Calculated properties

Formula  Method  Remark  ΔE_ads from the free atom (negative = exothermic) [eV]
a single Mo adatom on Cu(110)  RPBE  the same calculation in r2SCAN+rVV10 missed its lab check on metal adatoms; the adatom is metastable, as it's lower once it enters or rearranges the surface; functionals disagree on its spin  -2.570